[r²SCAN+rVV10] otherwise clean Si(001)-2×1, strained by −1.5% in its plane, reaction BH2* → BH* + H* (decomposition of an adsorbed fragment; the group's H moves to a surface Si atom that is three or more bonds from its site, and its B atom bonds to a surface Si atom that is two bonds from its site) at the two atoms of one dimer (Si-BH2 and Si-H), 2.29 nm² cell (remark: the surface rearranged as it relaxed): ΔE_ZPE for the forward barrier, measured from the beginning of the path = -0.12 eV
[r²SCAN+rVV10] α-cristobalite SiO2(101) with 4.9 single silanols per nm², etch step (*O)3GeF + HCl(g) → (*O)2GeClF + *OH (HCl breaking the Ge-O back bond; Ge in place of the reacting Si atom), 1.63 nm² cell: ΔE_ZPE, adsorbed reactant to TS = 0.01 eV, transition-state ZPVE relative to that of the separated reactants = 0.06 eV, zero-point energy term in the adsorption energy of the pre-reaction complex = 0.04 eV, change in zero-point energy from the separated reactants to the product = 0.13 eV